First-principles data

- monoclinic zirconia (P2₁/c), N substitutional on O, charge 0, spin 1/2, on the O site with 3 Zr at a mean 2.09 Å, about C1 symmetry, nucleus: Zr with 6 O at 2.04 to 2.27 Å and 1 N at 2.20 Å, 2.2 Å from the atom with the most spin: PBEsol on HSE06 geometries (remark: this charge is never the stable one; the isotropic part lacks core polarization) axial ⁹¹Zr hyperfine coupling b (A∥ = a + 2b) 0.40 MHz
- monoclinic ordered Hf₀.₅Zr₀.₅O₂ (Pc), Cu substitutional on Hf, polar orthorhombic phase, Hf and Zr in alternate (001) planes, charge +2, spin 3/2, about C1 symmetry, nucleus: Zr with 7 O at 2.02 to 2.27 Å, 4.8 Å from the atom with the most spin: DD-PBE0 on HSE06 geometries (remark: hardly checked against measurements for such a metal; a lower, rearranged state exists; the isotropic part lacks core polarization) axial ⁹¹Zr hyperfine coupling b (A∥ = a + 2b) -0.14 MHz